| compound | space group | system | functional | shortest Cr–O separation, defect charge +2 [Å] | distance of the Cr atom from the lattice site, charge +2 [Å] | shortest Cr–O separation, defect charge +1 [Å] | distance of the Cr atom from the lattice site, charge +1 [Å] | shortest Cr–O separation, defect charge -1 [Å] | distance of the Cr atom from the lattice site, charge -1 [Å] |
|---|---|---|---|---|---|---|---|---|---|
| ZrSiO4 | I41/amd | Cr on Zr's site | r2SCAN | 1.93 | 0.00 | 2.01 | 0.00 | 1.99 | 0.38 |